{"compound": "HfSn2Se6", "space_group": "C2/m", "method": "r2SCAN+D3(BJ)", "a [Å]": 14.06, "cell parameter along the b axis [Å]": 3.794, "unit cell dimension c [Å]": 9.191, "volumetric mass density [g/cm3]": 6.262, "mean NN distance [Å]": 2.689, "lattice angle β of the conventional cell [deg]": 105.8}
{"compound": "SrZnCdF6", "space_group": "P312", "method": "r²SCAN", "a [Å]": 5.562, "unit cell dimension c [Å]": 5.157, "volumetric mass density [g/cm3]": 4.560, "mean NN distance [Å]": 2.104, "minimum distance from F to its nearest neighbors [Å]": 2.038, "distance from fluorine to the furthest atom in its first coordination sphere [Å]": 2.442}
{"compound": "GaAl4N2As3", "space_group": "R3m", "system": "+0.75% biaxial strain in the (0001) plane", "method": "r²SCAN", "a [Å]": 3.675, "unit cell dimension c [Å]": 45.34, "volumetric mass density [g/cm3]": 4.043, "mean NN distance [Å]": 2.157, "minimum distance from N to its nearest neighbors [Å]": 1.870, "distance from nitrogen to the furthest atom in its first coordination sphere [Å]": 2.177}
{"compound": "2H-WSe2", "space_group": "P6_3/mmc", "system": "+4.5% biaxial strain in the (0001) plane", "method": "r2SCAN+rVV10", "a [Å]": 3.448, "unit cell dimension c [Å]": 12.90, "volumetric mass density [g/cm3]": 8.547, "mean NN distance [Å]": 2.564, "minimum distance from Se to its nearest neighbors [Å]": 2.564, "distance from selenium to the furthest atom in its first coordination sphere [Å]": 2.564, "experiment": "unstrained WSe2 (2H, P63/mmc): a = 3.286 Å; unstrained WSe2 (hexagonal, P63/mmc): density = 9 g/cm³"}
{"compound": "RhAsTe", "space_group": "P213", "method": "r²SCAN", "a [Å]": 6.202, "volumetric mass density [g/cm3]": 8.503, "mean NN distance [Å]": 2.553, "experiment": "RhAsTe (pyrite type, Pa-3): density = 8.66 g/cm³ (298 K, X-ray density)"}
{"compound": "Ba3La4O9", "space_group": "R3", "method": "r²SCAN", "a [Å]": 6.364, "unit cell dimension c [Å]": 27.07, "volumetric mass density [g/cm3]": 5.831, "mean NN distance [Å]": 2.406}
{"compound": "SrAuSb", "space_group": "Amm2", "method": "r²SCAN", "a [Å]": 4.547, "cell parameter along the b axis [Å]": 4.671, "unit cell dimension c [Å]": 8.100, "volumetric mass density [g/cm3]": 7.844, "mean NN distance [Å]": 2.974, "average nearest-neighbor distance around Sr (CN = 12) [Å]": 3.528}
{"compound": "WSeTe", "space_group": "Cm", "method": "r2SCAN+rVV10", "a [Å]": 5.922, "cell parameter along the b axis [Å]": 3.419, "unit cell dimension c [Å]": 13.89, "volumetric mass density [g/cm3]": 9.315, "mean NN distance [Å]": 2.602, "average nearest-neighbor distance around Se (CN = 3) [Å]": 2.548}